DFT results

Compound; Case; Functional; Remark; Result
amorphous InGaZnO4 with 6.9 OH per nm²; reaction O-H* + SiH2I2 → O-SiH2I* + HI (first ligand exchange), 1.16 nm² cell; r2SCAN+rVV10; one patch of a glass that a learned potential made; "slab HOMO energy vs. vacuum before reaction -5.86 eV; position of the initial slab's lowest empty electronic state relative to E_vac -3.99 eV; E_HOMO (slab, vs. vacuum, after reaction, any gas product removed) -6.06 eV; slab ε_LUMO referenced to the vacuum level (after the step, any evolved gas removed) -4.25 eV"
GeO2(110) (rutile, P4_2/mnm, clean surface); "etch step *OH + *OH → *O + H2O(g) (H2O forming from OH and a neighbouring OH; once the site has reacted with 2 HCl), 1.07 nm² surface cell"; RPBE//r2SCAN+rVV10; "not checked against measurements; sensitive to the slab's thickness; the initial surface may have a lower form"; "reaction energy E_rxn with the separated products as the final state 1.96 eV; reaction energy to the adsorbed final state, before desorption 1.14 eV"